ZnCdSSe in P3m1, no. 156, -2.4% biaxial strain in the (0001) plane by Stillinger-Weber (force field) -> total energy per atom referenced to zero strain 11.64 meV atom⁻¹, ⟨σ∥⟩ (tension positive) -3.289 GPa
Zn4MgSeTe4 in Imm2, no. 44, -2.4% uniaxial strain along [001] by MACE-MPA-0 (machine-learned potential) -> total energy per atom referenced to zero strain 1.581 meV atom⁻¹, stress along the uniaxial loading direction (positive for tension) -0.691 GPa
orthorhombic tridymite (silicon dioxide) in C2221, no. 20, +2% biaxial strain in the (100) plane, other dimensions held by PBEsol -> total energy per atom referenced to zero strain 3.644 meV atom⁻¹, ⟨σ∥⟩ (tension positive) 1.889 GPa
η-Sn4Au in Ccce, no. 68, +1.6% biaxial strain in the (001) plane by MACE-MPA-0 (machine-learned potential) -> total energy per atom referenced to zero strain 2.752 meV atom⁻¹, ⟨σ∥⟩ (tension positive) 1.023 GPa
Zn2Rh3Sb in P-3m1, no. 164, +3% uniaxial strain along [11-20] by PET-OMat-S (machine-learned potential) -> total energy per atom referenced to zero strain 5.909 meV atom⁻¹, stress along the uniaxial loading direction (positive for tension) 4.404 GPa
B2PAs in P-4m2, no. 115, +0.75% biaxial strain in the (100) plane by r2SCAN -> total energy per atom referenced to zero strain 1.786 meV atom⁻¹, ⟨σ∥⟩ (tension positive) 2.979 GPa
ordered MgSe0.5Te0.5 in I-42d, no. 122, +1.5% biaxial strain in the (100) plane by r2SCAN -> total energy per atom referenced to zero strain 1.689 meV atom⁻¹, ⟨σ∥⟩ (tension positive) 0.602 GPa
LaAuSe2 in Pnnm, -3% biaxial strain in the (010) plane by r2SCAN -> total energy per atom referenced to zero strain 5.631 meV atom⁻¹, ⟨σ∥⟩ (tension positive) -1.067 GPa
CsRbCd2P2 in P4mm, +0.8% biaxial strain in the (001) plane by LDA -> total energy per atom referenced to zero strain 0.678 meV atom⁻¹, ⟨σ∥⟩ (tension positive) 0.571 GPa
cubic YbCsCl3, +2.4% uniaxial strain along [110] by r2SCAN -> total energy per atom referenced to zero strain 1.942 meV atom⁻¹, stress along the uniaxial loading direction (positive for tension) 0.815 GPa
ZrCdAg2S4 in I-42m, no. 121, -1.5% biaxial strain in the (100) plane by vdW-DF-C09 (remark: doubtful: this method may have relaxed the cell to another structure than the given one) -> total energy per atom referenced to zero strain 0.047 meV atom⁻¹, ⟨σ∥⟩ (tension positive) 0.037 GPa
ordered HfS1.25Te0.75 in Pm, no. 6, +0.8% uniaxial strain along [100] by HSE06+D3(BJ) -> total energy per atom referenced to zero strain 0.507 meV atom⁻¹, stress along the uniaxial loading direction (positive for tension) 0.892 GPa